Computed values

With HSE06, we obtain for ordered BeTe0.75Se0.25 (space group Amm2) ((010) biaxial strain, ε = +3%) a longest center-to-vertex distance in the Be coordination polyhedron of 2.524 angstrom and a strain perpendicular to the (010) plane of -2.530 %.
Calculations on wurtzite-derived BeSiN2 ((001) biaxial strain, ε = +1.6%) with r²SCAN yield a longest center-to-vertex distance in the Be coordination polyhedron of 1.809 angstrom and a strain perpendicular to the (001) plane of -0.466 %.
With HSE06, we obtain for BeHg3S2Se2 (space group Fmm2) a longest center-to-vertex distance in the Be coordination polyhedron of 2.274 angstrom.
Calculations on BeZn5SSe5 (space group Pm) (under an applied pressure of 1.5 GPa) with r²SCAN yield a longest center-to-vertex distance in the Be coordination polyhedron of 2.321 angstrom and a ΔV/V of -2.057 %.